{"formula": "ZnScInO₄", "sg": "No. 160", "case": "-1.6% equibiaxial strain in (112̄0)", "xc": "GGA-PBEsol", "calculated min. direct gap [eV]": 1.816}
{"formula": "P", "case": "isolated sheet, biaxially strained in plane by -1.6%", "xc": "vdW-DF-C09", "calculated min. direct gap [eV]": 0.509}
{"formula": "TaScO₄", "sg": "No. 115", "xc": "GGA-PBE", "calculated min. direct gap [eV]": 2.933}
{"formula": "TaNb2BiO10", "sg": "Amm2", "xc": "HSE", "calculated min. direct gap [eV]": 3.033}
{"formula": "Ge₂Si", "sg": "No. 74", "case": "+2.25% [001]/[100] shear strain", "xc": "LDA", "calculated min. direct gap [eV]": 0.288}
{"formula": "layered perovskite Nb₂Sr₂O₇", "sg": "No. 36", "case": "-1.5% equibiaxial strain in (100)", "xc": "r²SCAN", "calculated min. direct gap [eV]": 3.282, "lab value": "unstrained Nb2Sr2O7 (layered perovskite, Cmc21): band gap 3.9 eV"}
{"formula": "hexagonal diamond Si", "sg": "P63/mmc", "xc": "vdW-DF-cx", "calculated min. direct gap [eV]": 0.973, "lab value": "Si (Fd-3m): smallest direct gap 3.5 eV (298 K, at zone centre)"}
{"formula": "ZnSnSe₂", "sg": "No. 160", "xc": "GGA-PBE", "calculated min. direct gap [eV]": 0.808}